Calculated properties

formula & space group & system & theory & remark & surface energy γ [J/m²] & measured \\
\hline
(112̄0) rhombohedral BiAs surface & R3m & 16.7 Å thick film & PBE & doubtful: it includes the strain energy of another functional's geometry & 0.40 & - \\
(0 0 1) Al surface & - & 10.0 Å thick film & MS2 & doubtful: it includes the strain energy of another functional's geometry & 1.09 & Al (Fm-3m): mean surface energy = 0.98 J/m² (crystal-vapor) \\
(101̄0) trigonal TiMoN₂ surface & P3̄m1 & 4.9 Å thick film & SevenNet-0 (machine-learned potential) & - & 1.14 & - \\
(0 1 0) monoclinic Sb₄Se₃Te₃ surface & C2/m & 8.3 Å thick film & rSCAN & doubtful: it includes the strain energy of another functional's geometry & 0.17 & - \\
(1 1 0) tetragonal NbN surface & I4₁md & 6.2 Å thick film & PBE & - & 2.73 & - \\
RhSn & P213 & (001) surface, 5.1 Å film & LDA & - & 1.27 & - \\
ZnO & P42/mnm & (100) surface, 11.2 Å film & LDA & doubtful: it includes the strain energy of another functional's geometry & 0.85 & - \\
AuCuSn2 & P-3m1 & (11-20) surface, 6.5 Å film & PET-OMAD-S (machine-learned potential) & - & 0.85 & - \\